DFT results

Au4Si (space group I-42m), (110) surface, 15.9 Å film / HSE / work function 4.38 eV